DFT results

Within B3LYP-D4/C-PCM with no outer waters, [GeCl4] in aqueous solution (tetrahedrally coordinated, S = 0 state) is found to have a highest harmonic wavenumber of 427 cm-1.
Within B3LYP-D4/C-PCM with no outer waters, [NbO(O2)(OH)2(H2O)2]- in aqueous media (distorted pentagonal bipyramidal, singlet, ligand bound by 2 O; ligand, in any protonation state: peroxide) is found to have a highest harmonic wavenumber of 3839 cm-1.
aqueous [In(C3H4N2)(OH)(H2O)4]²⁺ (octahedral, singlet, ligand bound by 1 ring N, protonated at ring N; ligand, in any protonation state: pyrazole) was studied in B3LYP-D4/C-PCM with no outer waters, where its highest harmonic wavenumber equals 3803 cm-1.
Within B3LYP-D4/C-PCM with no outer waters, [In(H2PO4)2(H2O)4]+ in water (octahedral, singlet, ligand bound by 2 phosphoryl O, protonated at phosphoryl O ×4; ligand, in any protonation state: phosphate) is found to have a highest harmonic wavenumber of 3780 cm-1.